First-principles data

Q: What does ωB97X-D3(BJ) give for gaseous CaBr⁻ (singlet, anion of: calcium monobromide)?
A: The Ca Hirshfeld charge is -0.47 e and the Br Hirshfeld charge is -0.53 e.

Task: estimate the ωB97X-D3(BJ) result for gaseous CaO⁺ (doublet, cation of: calcium monoxide).
Answer: Ca Hirshfeld charge 1.36 e, O Hirshfeld charge -0.36 e, Hirshfeld atomic spin population of calcium 0.05 and Hirshfeld atomic spin population of oxygen 0.95

Q: What does ωB97X-D3(BJ) give for gaseous CaBr (name: calcium monobromide)?
A: The Ca Hirshfeld charge is 0.41 e, the Br Hirshfeld charge is -0.41 e, the Hirshfeld atomic spin population of calcium is 0.97 and the Hirshfeld atomic spin population of bromine is 0.03.

Task: estimate the ωB97X-D3(BJ) result for gaseous CaH2 (name: calcium dihydride).
Answer: Ca Hirshfeld charge 0.69 e and Hirshfeld (stockholder) charge of each H atom -0.34 e

Task: estimate the ωB97X-D3(BJ) result for gaseous Ca(O2CH)⁺ (singlet, cation of: (formato)calcium).
Answer: Ca Hirshfeld charge 1.30 e and Hirshfeld charge on the formato ligand -0.30 e

Task: estimate the ωB97X-D3(BJ) result for gaseous Ca(allyl)⁺ (singlet, cation of: (allyl)calcium).
Answer: Ca Hirshfeld charge 1.16 e and net Hirshfeld charge on the allyl ligand -0.16 e

Q: What does ωB97X-D3(BJ) give for gaseous CaI2 (name: calcium diiodide)?
A: The Ca Hirshfeld charge is 0.75 e and the Hirshfeld (stockholder) charge of each I atom is -0.37 e.